- Mg2Bi3SbO12 in Cmm2: HSE03 (remark: doubtful: it includes the strain energy of another functional's geometry) energy relative to the composition-weighted average of MgBi2O6 and MgSb2O6 in their P42/mnm forms 3.816 meV per atom